HgS (space group R3m) by r²SCAN => a-axis lattice constant 4.201 angstrom, c 51.41 angstrom, calculated density 7.376 g cm⁻³, avg. NN distance r_NN 2.570 angstrom, shortest interatomic distance involving Hg 2.569 angstrom [measured: HgS (phase not stated): density 7.73 g/cm³]